Simulation summary

Calculations on the PH₃ adsorbate on the Al/Co-terminated CoAl(110) facet with RPBE//rev-vdW-DF2 (remark: the same calculation in rev-vdW-DF2 missed its lab check) yield a surface binding energy of the adsorbate, E_b (negative if bound) of -1.16 eV.
Calculations on the reaction Si-H + H2O → Si-OH + H2 of one molecule with one Si-H bond in hydrogenated amorphous Si network (H₁₂Si₁₀₈) in which 10% of the atoms are H (at one 1.5 Å bond picked for a low product, with the attacked Si bonded to 1 H and 3 Si, and the leaving H to 1 Si) with PBE0-D3(BJ) on r2SCAN+rVV10 geometries (remark: barely checked against measurements; a learned potential made the glass; probably about 0.2 eV too low, to judge by coupled cluster on molecules) yield an activation barrier ΔE‡ referenced to the molecule's most stable precursor state at the bond of 1.46 eV.
With LAK on r2SCAN geometries, we obtain for a hydroxyl's O at interstitial H (charge -1; with two electrons trapped on metals) in amorphous In-Ga-Zn-O (In:Ga:Zn = 10:1:1) (remark: such values missed their lab check; a learned potential made the glass; most sites may ionize in a larger cell; some sites aren't minima in HSE06; most sites include a lasting rearrangement of the glass; most sites are probably less stable than at charge +1) a mean magnitude of the ¹⁷O quadrupolar coupling constant C_Q over 17 sites of 6.06 MHz, an unsigned ¹⁷O QCC (C_Q), min. over 17 sites of 5.06 MHz, a maximum magnitude of the ¹⁷O quadrupolar coupling constant C_Q over 17 sites of 7.35 MHz, a spread (1 s.d.) in the absolute value of the nuclear quadrupole coupling constant C_Q of ¹⁷O among 17 sites of 0.68 MHz, a size of the quadrupole coupling C_Q of ¹⁷O (mean over the 4 sites where it's bonded to 2 In) of 6.10 MHz and a mean absolute nuclear quadrupole coupling constant C_Q of oxygen-17 across the 3 sites bonded to 2 indium and 1 zinc neighbours of 5.90 MHz.
Calculations on B at the Σ7 (321)[-111] symmetric tilt grain boundary in bcc Mo (interstitial, 2.69 solute atoms per nm²) with r²SCAN (remark: the solute changed the boundary's structure) yield a shortest B-Mo contact of 2.20 Å, a net atomic charge of the B solute from Bader analysis of -1.06 e and a change in grain boundary normal expansion with respect to the clean boundary of 0.12 Å.
Calculations on gaseous Ir(EtCp)(cod) (name: (1,5-cyclooctadiene)(ethylcyclopentadienyl)iridium) with ωB97M-V//ωB97X-D3(BJ) (remark: the ion is at best metastable) yield a C 2p character of the excess-electron orbital in the relaxed anion of 44 %, an Ir 5d character of the excess-electron orbital in the relaxed anion of 39 %, an Ir 6s character of the excess-electron orbital in the relaxed anion of 6 %, a fraction of the excess-electron orbital not spanned by the occupied free-atom shells at the anion equilibrium geometry of 6 % and a r_rms (added-electron orbital, anion at its optimized geometry) of 2.2 Å.
With transition-state theory on r2SCAN+rVV10, we obtain for the etch step CH3F(g) → CH3 (on 1 O) + F (on 1 Ti) (CH3F breaking its C-F bond) on bare rutile TiO2(110) (1.15 nm² cell) (remark: not checked against measurements; sensitive to the slab's thickness) a log10 r (r in s⁻¹ per free site) from the gas phase at 1 Torr, 250 °C of -8.7, a log10 r (r in s⁻¹ per free site) from the gas phase at 1 Torr, 600 °C of -4.4, a log10 of the surface reaction rate constant in s⁻¹ at 25 °C, from the adsorbed state of -17.8, a log10 of the surface reaction rate constant in s⁻¹ at 250 °C, from the adsorbed state of -5.1 and a log10 of the surface reaction rate constant in s⁻¹ at 600 °C, from the adsorbed state of 1.7.
Calculations on vacancy-compensated Ba-doped ZrO₂ (monoclinic, P21/c) with 6.25% Ba on cation sites and 3.12% vacancies on O sites (epitaxial constraint: polar phase (001), biaxial strain -2%, orientation of lowest energy for this phase, 1 SQS, Zr₃₀Ba₂O₆₂) with GGA-PBEsol (remark: not checked against measurements) yield an ε_r^S (static, mean) of 20.3, an out-of-plane static permittivity at fixed strain, long axis along the film normal and twofold axis in plane of 17.7, a mean electronic dielectric constant of 5.31, an ε_min^S (static, smallest principal value) of 17.2, a middle eigenvalue of the static dielectric tensor at fixed strain of 21.5 and a largest eigenvalue of the static dielectric tensor at fixed strain of 22.0.
With B3LYP-D4/C-PCM with 12 explicit outer waters, we obtain for [Ru(C₄H₅NO₄)(H₂O)₃]+ in aqueous media (octahedral, doublet, ligand bound by 1 amine N and 2 carboxyl O; ligand, in any protonation state: L-aspartate) a mean ruthenium–carboxyl oxygen bond length of 2.015 Å, a mean Ru–N_amine distance of 2.066 Å, an average ruthenium–water bond length of 2.096 Å, a n_HB donated to outer-shell waters of 7 and a number of H-bonds accepted from outer-shell waters of 5.